According to DFT-r2SCAN, F incorporated on the N sublattice (F_N) (next to 4 Ta and 2 W) in tantalum tungsten nitride (TaWN₂) (space group Pmm2) (25% F) has a density of states within about 0.4 eV of the Fermi level of 0.482 states/eV per atom.
According to DFT-PBEsol, a (010)-oriented surface of InSn intermetallic (space group C2/m) (10.1 Å film) has a mean distance to the nearest neighbour of 3.165 Å, a distance between the film's outermost nuclei of 7.958 Å and a shortest distance between two atoms of 3.142 Å.